compound, system, functional, result
"Al0.67Sc0.33N in the flat-layer P6_3/mmc-type hexagonal structure (planarity imposed), with Zn on 8.33% and Hf on 8.33% of cation sites", "fully relaxed Al24Sc16Hf4Zn4N48 supercell, one special quasi-random structure", r2SCAN+rVV10, mean Bader net atomic charge on aluminum 2.50 e; mean Bader net atomic charge on scandium 1.88 e; mean Bader net atomic charge on hafnium 2.35 e; mean Bader net atomic charge on zinc 1.11 e; mean Bader net atomic charge on nitrogen -2.17 e
rock-salt phase of Al0.75Sc0.25N containing 4.17 at.% Hf (cation basis) and 4.17 at.% C (anion basis), "fully relaxed Al34Sc12Hf2C2N46 supercell, one special quasi-random structure", r2SCAN+rVV10, mean Bader net atomic charge on aluminum 2.52 e; mean Bader net atomic charge on scandium 1.88 e; mean Bader net atomic charge on hafnium 2.34 e; mean Bader net atomic charge on nitrogen -2.34 e; mean Bader net atomic charge on carbon -2.62 e